First-principles data

Task: estimate the rigid-ion Morse (force field) result for the (001) surface plane of karrooite (magnesium dititanate) [Cmcm, no. 63] (film thickness 15.0 Å).
Answer: specific surface energy 1.41 J/m²

Task: estimate the revPBE result for a (10-10)-oriented hexagonal Ag1 Li1 surface [P63/mmc, no. 194] (film thickness 10.2 Å) (remark: doubtful: it includes the strain energy of another functional's geometry).
Answer: specific surface energy 0.56 J/m²

Task: estimate the r2SCAN+rVV10 result for a sheet of ScSbSe2Te [R3m] (1 layer) (remark: doubtful).
Answer: electron affinity 4.77 eV

Q: What does GGA-PBEsol give for a (010)-oriented monoclinic C1 Ge1 Si3 surface [Cm, no. 8] (film thickness 5.3 Å)?
A: The electronic DOS in a window of about ±0.2 eV centered on the Fermi energy is 0.251 states/eV per atom.